Compound & Space group & Case & Functional & Remark & Surface formation energy [J/m^2] \\
\hline
monoclinic Be3Al2C3 & Cm, No. 8 & (010) surface plane & r2SCAN & - & 1.87 \\
hexagonal CdScHf2N2 & P6_3/mmc, No. 194 & (10-12) surface plane & LDA & - & 1.97 \\
C53O & R3m & (11-20) surface & r2SCAN & - & 3.84 \\
cubic Na2CaSiO4 & P2_13, No. 198 & (110) surface plane & r2SCAN & perhaps lowered by a distortion & 0.67 \\